formula & symmetry & functional & result & experiment \\
\hline
monoclinic PdSnS4 & P2/m, No. 10 & r2SCAN+rVV10 shifted to the HSE06 gap & n at 589 nm along the indicatrix axis 37° from the crystallographic c axis 4.32; n (λ = 589 nm, E at 37° to a) 4.11; index of refraction along b at a wavelength of 589 nm 4.40 & - \\
monoclinic CsThSe2F & P21/m, No. 11 & r2SCAN+rVV10 shifted to the HSE06 gap & a-axis refractive index at 589 nm 2.01; RI (λ = 589 nm, ⊥ ab plane) 2.20; index of refraction along b at a wavelength of 589 nm 2.36 & - \\
triclinic Zn2FeWO6 & P1, No. 1 & r2SCAN+U shifted to the HSE06 gap & real part of the refractive index at 589 nm with the electric field 49° off the b axis 2.37; n (λ = 589 nm, E at 21° to a) 2.52; n at 589 nm along the indicatrix axis 43° from the crystallographic c axis 2.59 & - \\
SrCuAs2O7 & P21/c & r2SCAN shifted to the HSE06 gap & n(589 nm) nearly ⊥ bc 1.73; index of refraction along b at a wavelength of 589 nm 1.75; n at 589 nm along the indicatrix axis 5° from the crystallographic c axis 1.76 & - \\
AuInF6 & P41212 & r2SCAN shifted to the HSE06 gap & refractive index at 589 nm (E ⊥ c) 1.65; refractive index along the c axis at 589 nm 1.74 & - \\
monoclinic NaMgHgF5 & C2/c, No. 15 & r2SCAN shifted to the HSE06 gap & n (λ = 589 nm, E at 63° to a) 1.47; n at 589 nm along the indicatrix axis 24° from the crystallographic c axis 1.52; index of refraction along b at a wavelength of 589 nm 1.54 & - \\
monoclinic Li3BaSb2 & C2/m, No. 12 & r2SCAN+rVV10 shifted to the HSE06 gap & index of refraction along b at a wavelength of 589 nm 3.23; n (λ = 589 nm, E at 51° to a) 3.51; n at 589 nm along the indicatrix axis 26° from the crystallographic c axis 3.72 & - \\
tetragonal CsAuI2Br & I4/mmm, No. 139 & r2SCAN+rVV10 shifted to the HSE06 gap & refractive index at 589 nm (E ⊥ c) 0.91; refractive index along the c axis at 589 nm 2.42 & - \\
hexagonal TcOF4 & - & r2SCAN+rVV10 shifted to the HSE06 gap & refractive index at 589 nm (E ⊥ c) 1.77; refractive index along the c axis at 589 nm 1.71 & - \\
monoclinic Li2CuO2F & C2/m, No. 12 & r2SCAN shifted to the HSE06 gap & refractive index n at 589 nm for polarisation normal to (100) 1.66; refractive index along the c axis at 589 nm 2.26; index of refraction along b at a wavelength of 589 nm 2.52 & - \\
monoclinic silver(I) carbonate & C2/c, No. 15 & r2SCAN shifted to the HSE06 gap & n at 589 nm along the indicatrix axis 14° from the crystallographic c axis 1.88; index of refraction along b at a wavelength of 589 nm 2.03; n (λ = 589 nm, E at 17° to a) 2.06 & - \\
orthorhombic CsCuBeS2 & Cmme, No. 67 & r2SCAN shifted to the HSE06 gap & a-axis refractive index at 589 nm 2.33; index of refraction along b at a wavelength of 589 nm 2.10; refractive index along the c axis at 589 nm 2.26 & - \\
monoclinic CePaV2O8 & C2, No. 5 & r2SCAN+U shifted to the HSE06 gap & index of refraction along b at a wavelength of 589 nm 2.10; index of refraction at 589 nm almost perpendicular to the ab-plane 2.35; n (λ = 589 nm, E at 4° to a) 2.84 & - \\
CaNbF7 & P21/m & r2SCAN shifted to the HSE06 gap & index of refraction along b at a wavelength of 589 nm 1.62; refractive index n at 589 nm for polarisation normal to (100) 1.62; refractive index along the c axis at 589 nm 1.64 & - \\
monoclinic RaBiO3 & C2/m, No. 12 & r2SCAN shifted to the HSE06 gap & n at 589 nm along the indicatrix axis 6° from the crystallographic c axis 1.47; index of refraction along b at a wavelength of 589 nm 1.51; n(589 nm) nearly ⊥ bc 1.49 & - \\
monoclinic AgScSeS & Cm, No. 8 & r2SCAN shifted to the HSE06 gap & n (λ = 589 nm, E at 10° to a) 3.14; index of refraction at 589 nm almost perpendicular to the ab-plane 3.31; index of refraction along b at a wavelength of 589 nm 3.34 & - \\
trigonal thallium hexafluorogermanate & P-3m1, No. 164 & r2SCAN shifted to the HSE06 gap & refractive index at 589 nm (E ⊥ c) 1.75; refractive index along the c axis at 589 nm 1.73 & - \\
rhombohedral CH3NH3F & R3m, No. 160 & r2SCAN+rVV10 shifted to the HSE06 gap & refractive index at 589 nm (E ⊥ c) 1.43; refractive index along the c axis at 589 nm 1.42 & - \\
N2S4O2 & P-1 & r2SCAN+rVV10 shifted to the HSE06 gap & n (λ = 589 nm, E at 9° to a) 1.80; n at 589 nm along the indicatrix axis 49° from the crystallographic c axis 1.94; real part of the refractive index at 589 nm with the electric field 31° off the b axis 2.77 & - \\
orthorhombic Sr3GeCl2 & Immm, No. 71 & r2SCAN+rVV10 shifted to the HSE06 gap & a-axis refractive index at 589 nm 1.97; index of refraction along b at a wavelength of 589 nm 3.00; refractive index along the c axis at 589 nm 3.10 & - \\
tetragonal tin(II) sulfide & P4/m, No. 83 & r2SCAN+rVV10 shifted to the HSE06 gap & refractive index at 589 nm (E ⊥ c) 3.64; refractive index along the c axis at 589 nm 3.18 & SnS (orthorhombic): refractive index 3.6 (single crystal, infrared, extrapolated to zero wavelength, excluding lattice and free-carrier parts, infrared reflection) \\
monoclinic NaNbS6 & Cc, No. 9 & r2SCAN shifted to the HSE06 gap & n (λ = 589 nm, E at 7° to a) 2.74; index of refraction along b at a wavelength of 589 nm 2.78; index of refraction at 589 nm almost perpendicular to the ab-plane 2.92 & - \\
Sr2HfGeO6 & P4/mmm & r2SCAN shifted to the HSE06 gap & refractive index at 589 nm (E ⊥ c) 1.98; refractive index along the c axis at 589 nm 1.97 & - \\
orthorhombic FrCoTiOF5 & Imma, No. 74 & r2SCAN+U shifted to the HSE06 gap & a-axis refractive index at 589 nm 1.94; index of refraction along b at a wavelength of 589 nm 1.65; refractive index along the c axis at 589 nm 1.65 & - \\
rhombohedral Cs3Cu3As2 & R-3m, No. 166 & r2SCAN+rVV10 shifted to the HSE06 gap & refractive index at 589 nm (E ⊥ c) 3.15; refractive index along the c axis at 589 nm 2.96 & - \\
monoclinic erbium nickelate & - & r2SCAN+U shifted to the HSE06 gap & RI (λ = 589 nm, ⊥ ab plane) 2.28; index of refraction along b at a wavelength of 589 nm 2.33; a-axis refractive index at 589 nm 2.47 & - \\
monoclinic KMgScS3 & P21/m, No. 11 & r2SCAN+rVV10 shifted to the HSE06 gap & n (λ = 589 nm, E at 36° to a) 2.11; n at 589 nm along the indicatrix axis 54° from the crystallographic c axis 2.26; index of refraction along b at a wavelength of 589 nm 2.27 & - \\
triclinic C18H10Cl4N2 & P-1, No. 2 & r2SCAN+rVV10 shifted to the HSE06 gap & n (λ = 589 nm, E at 29° to a) 1.81; n at 589 nm along the indicatrix axis 18° from the crystallographic c axis 1.99; real part of the refractive index at 589 nm with the electric field 29° off the b axis 2.11 & - \\
C14H10N2O4PtS4 & P-1 & r2SCAN+rVV10 shifted to the HSE06 gap & n at 589 nm along the indicatrix axis 49° from the crystallographic c axis 1.71; real part of the refractive index at 589 nm with the electric field 31° off the b axis 2.16; n at 589 nm along the indicatrix axis 57° from the crystallographic c axis 2.81 & - \\
monoclinic CdSbI & P21/m, No. 11 & r2SCAN+rVV10 shifted to the HSE06 gap & n at 589 nm along the indicatrix axis 27° from the crystallographic c axis 2.98; index of refraction along b at a wavelength of 589 nm 3.08; n (λ = 589 nm, E at 17° to a) 3.15 & - \\
triclinic Tl2(HF2)2F & P-1, No. 2 & r2SCAN shifted to the HSE06 gap & n (λ = 589 nm, E at 38° to a) 1.65; n at 589 nm along the indicatrix axis 37° from the crystallographic c axis 1.68; n at 589 nm along the indicatrix axis 53° from the crystallographic c axis 1.96 & - \\
monoclinic C36H36N2O3Zn & C2, No. 5 & r2SCAN+rVV10 shifted to the HSE06 gap & index of refraction along b at a wavelength of 589 nm 1.75; n (λ = 589 nm, E at 39° to a) 1.90; n at 589 nm along the indicatrix axis 24° from the crystallographic c axis 2.39 & - \\